Simulation summary

HfNiPtZn [I-4m2] / DFT-r2SCAN / electrons per atom (filled shells, Hf 5d) 3.4 / band centre from the Fermi level (filled shells, Hf 5d) -3.28 eV / electrons per atom (filled shells, Ni 3d) 8.9 / band centre from the Fermi level (filled shells, Ni 3d) -2.13 eV / electrons per atom (filled shells, Pt 5d) 8.9 / band centre from the Fermi level (filled shells, Pt 5d) -4.36 eV
Au5Zn6Ga [Cmmm] / DFT-r2SCAN / states at Fermi level with spin-orbit coupling 0.22 per eV per atom
Zn3Ga3Al2 [P-1] / DFT-r2SCAN / wavelength (dip in reflectance) 700 nm / reflectance (dip in reflectance) 83 %
Rb2Ni3Te4 [Fmmm] / r2SCAN+rVV10 / mean Bader charge (Rb) 0.78 e / mean Bader charge (Ni) 0.04 e / mean Bader charge (Te) -0.42 e
Ta2CrB2 [P4/mbm] / DFT-r2SCAN / mean Bader charge (Ta) 1.27 e / mean Bader charge (Cr) 0.24 e / mean Bader charge (B) -1.39 e
Cs2Th2Se5 [Cmce] / r2SCAN+rVV10 / volume 32.4 Å³/atom
SrPdAgGa2 [I-4m2] / DFT-r2SCAN / plasma frequency 5.32 eV / rms Fermi velocity 7.41 ×10⁵ m/s / resistivity times mean free path 13.5 ×10⁻¹⁶ Ω m² / lowest plasma frequency 5.27 eV / highest plasma frequency 5.35 eV / resistivity times mean free path along best axis 12.6 ×10⁻¹⁶ Ω m²
Sc4SnAsSe2 [P2/m] / DFT-r2SCAN / field gradient Vzz (Sn) 3.63 ×10²¹ V/m² / field gradient's asymmetry (Sn) 0.15 / field gradient Vzz (As) 0.77 ×10²¹ V/m² / field gradient's asymmetry (As) 0.39 / quadrupole coupling size (As) 5.76 MHz / highest NQR line (As) 2.95 MHz
LiRuO2 [Pnnm] / DFT-r2SCAN / shear modulus 117 GPa / Young's modulus 296 GPa / Poisson ratio 0.27 / density 6.70 g/cm³ / hydrostatic bulk modulus 211 GPa / universal anisotropy index 0.28
Ag2ZnInS4 [I-4] / DFT-r2SCAN / quadrupole coupling size (In) 7.58 MHz / highest NQR line (In) 1.26 MHz / field gradient Vzz (S) 4.57 ×10²¹ V/m² / field gradient's asymmetry (S) 0.24 / quadrupole coupling size (S) 7.66 MHz / highest NQR line (S) 3.87 MHz
TiCo6Al5 [Cmmm] / DFT-r2SCAN / plasma frequency 3.84 eV / rms Fermi velocity 5.16 ×10⁵ m/s / resistivity times mean free path 17.6 ×10⁻¹⁶ Ω m² / lowest plasma frequency 2.32 eV / highest plasma frequency 4.60 eV / resistivity times mean free path along best axis 12.4 ×10⁻¹⁶ Ω m²
WMoTe3Se [P-6m2] / r2SCAN+rVV10 shifted to the HSE06 gap / theoretical onset above band gap 0.93 eV / onset of direct absorption at 10 per μm 1.61 eV / direct absorption at 589 nm 26 per μm / efficiency of an ideal solar cell 0.5 μm thick by direct absorption 4.3 %
C14H10Br2HgN4S2 [C2/c] / r2SCAN+rVV10 / volume 13.1 Å³/atom
La2SnAs [Cmcm] / r2SCAN+rVV10 / states at Fermi level with spin-orbit coupling 0.51 per eV per atom
AuScSnSe3 [Pnma] / r2SCAN+rVV10 / field gradient Vzz (Sc) -2.87 ×10²¹ V/m² / field gradient's asymmetry (Sc) 0.54 / quadrupole coupling size (Sc) 15.3 MHz / highest NQR line (Sc) 3.17 MHz / field gradient Vzz (Sn) 14.3 ×10²¹ V/m² / field gradient's asymmetry (Sn) 0.75
ScZr14Nb [Amm2] / DFT-r2SCAN / mean Bader charge (Sc) 1.21 e / mean Bader charge (Zr) 0.04 e / mean Bader charge (Nb) -1.80 e
La2AgCuO2Te2 [P-4m2] / DFT-r2SCAN / theoretical band gap 1.91 eV
K2CdSn [Cmcm] / DFT-r2SCAN / mean Bader charge (K) 0.73 e / mean Bader charge (Cd) -0.32 e / mean Bader charge (Sn) -1.15 e
ScMg4 [I4/mmm] / DFT-r2SCAN (remark: metallic, and in good metals electrons carry most of the heat) / bulk over shear modulus 2.02 / longitudinal sound speed 5.89 km/s / transverse sound speed 3.22 km/s / mean sound speed 3.59 km/s / Debye temperature 377 K / minimum lattice thermal conductivity 0.85 W/(m K)
Y3MgCu4 [R-3m] / DFT-r2SCAN / colour CIELAB (L*) 76 / colour CIELAB (a*) -5 / colour CIELAB (b*) 16 / colour CIELAB (C*) 17
CaCoGe2 [Cmcm] / DFT-r2SCAN / quadrupole coupling size (Co) 30.8 MHz / highest NQR line (Co) 6.58 MHz / field gradient Vzz (Ge) 9.25 ×10²¹ V/m² / field gradient's asymmetry (Ge) 0.42 / quadrupole coupling size (Ge) 43.8 MHz / highest NQR line (Ge) 7.20 MHz
ScNiRuP2 [I-4m2] / DFT-r2SCAN / electrons per atom (filled shells, P 3p) 3.6 / band centre from the Fermi level (filled shells, P 3p) -5.81 eV
C32H26Mn2N4O10 [P-1] / r2SCAN+rVV10 / electrons per atom (filled shells, N 2p) 3.3 / band centre from the valence band top (filled shells, N 2p) -5.59 eV / electrons per atom (filled shells, H 1s) 0.6 / band centre from the valence band top (filled shells, H 1s) -7.03 eV / electrons per atom (filled shells, Mn 3d) 5.2 / band centre from the valence band top (filled shells, Mn 3d) -1.97 eV
Ca3Al2Ge4 [C2/m] / DFT-r2SCAN / absorption of a small sphere in water (400 to 700 nm) 11 μm²/μm³ / absorption of a small sphere in water (700 to 1350 nm) 7.2 μm²/μm³